DFT results

CuCo₃MoTa (space group R3m) by HSE → net magnetization 1.3 μB per atom